Calculated properties

| formula | case | theory | remark | result |
|---|---|---|---|---|
| β-Si3N4(0001) surface with 6.0 NH2 and 6.0 NH groups per nm² | etch step (*N)2Si(OH)2 + H3PO4(g) → (*N)Si(OH)2(OPO(OH)2)···*NH (H3PO4 adding across the Si-N back bond; once the site has reacted with 1 H2O; the site also has a dative bond to *NH2), 1.50 nm² cell | RPBE//r2SCAN+rVV10 | r2SCAN+rVV10 missed its lab check on barriers; a higher saddle may lie on the way | Ea from the adsorbed state 0.97 eV; energy of the TS referenced to the separated reactants 0.33 eV; reverse activation barrier relative to an intermediate 0.40 eV; overall energy barrier (largest energy rise from any state to any later state) 1.03 eV |
| SiO2(101) surface (α-cristobalite) bearing 4.9 OH/nm² as single silanols | reaction O-H* + SiMe3(NMe2) + NH3 → O-SiMe3* + HNMe2 + NH3 (first ligand exchange), 1.63 nm² cell | ωB97M-V//r2SCAN+rVV10 | r2SCAN+rVV10 missed its lab check on barriers; the saddle covers only part of the step | forward barrier, highest climb from a minimum to a saddle point 0.77 eV; reverse barrier (largest rise from a minimum to a saddle) 1.34 eV |
| otherwise clean (110)-oriented InAs surface | reaction H* + H* → H2(g) (recombinative desorption) at two top atoms that face each other across a trough (In-H and As-H), 1.57 nm² cell | RPBE//r2SCAN+rVV10 | r2SCAN+rVV10 missed its lab check on barriers | E_act 0.52 eV; reverse activation energy from the adsorbed products 1.14 eV |
| otherwise clean Si(001)-2×1 with an in-plane strain of −3.0% | reaction SiH3* → SiH2* + H* (decomposition of an adsorbed fragment; the group's H moves to a surface Si atom that is three or more bonds from its site, and its Si atom bonds to a surface Si atom that is two bonds from its site) at the two atoms of one dimer (Si-SiH3 and Si-H), 2.22 nm² cell | HSE06-D3(BJ)//r2SCAN+rVV10 | r2SCAN+rVV10 missed its lab check on barriers; a state with two lone dangling bonds may have a lower, spin-polarized form | E_act 0.96 eV; activation energy of the reverse reaction 1.49 eV |